DFT results

formula	symmetry	case	method	remark	result
MgZn₂O₃	Cm, No. 8	ε_biax = +2.4% in the (100) plane	rigid-ion Morse (force field)	-	energy relative to the unstrained cell 7.482 meV/atom; mean in-plane stress, positive in tension 4.231 GPa
Ti2TaNbSi2Ge2	Pmm2	+1% biaxial strain in the (010) plane	PBEsol	doubtful: it includes the strain energy of another functional's geometry	energy relative to the unstrained cell 6.136 meV/atom
ordered GaAs₀.₇₅Sb₀.₂₅	R3m, No. 160	-2.4% biaxial strain parallel to (0001), zero out-of-plane strain	PBEsol	-	energy relative to the unstrained cell 15.09 meV/atom; mean in-plane stress, positive in tension -4.255 GPa
ordered Sn₀.₂₅Si₀.₂₅Ge₀.₅	Pm, No. 6	ε_biax = +0.75% in the (100) plane	SevenNet-0 (machine-learned potential)	-	energy relative to the unstrained cell 0.553 meV/atom; mean in-plane stress, positive in tension 0.464 GPa
Ca₂CdGeO₅	Pmm2, No. 25	[100]–[001] shear strain: +4.5%	LDA	-	energy relative to the unstrained cell 0.728 meV/atom; shear stress 0.284 GPa
ordered Cd₀.₅Zn₀.₅S	P3m1, No. 156	-4.5% biaxial strain parallel to (0001), zero out-of-plane strain	PBE	-	energy relative to the unstrained cell 42.35 meV/atom; mean in-plane stress, positive in tension -7.174 GPa
GeSi3O8	Cmmm	+2.25% shear strain between [010] and [001]	LDA	-	energy relative to the unstrained cell 2.529 meV/atom; shear stress 4.425 GPa
2H-AlN	-	uniaxial ε_[0001] = +2.4%, ε_⊥ = 0	MEAM (force field)	-	energy relative to the unstrained cell 6.578 meV/atom; uniaxial stress, positive in tension 8.315 GPa